Simulation summary

optB88-vdW gives NbMoSe₄ (P-6m2, hexagonal) (remark: doubtful) a density of states within about 0.4 eV of the Fermi energy of 0.393 states/eV per atom.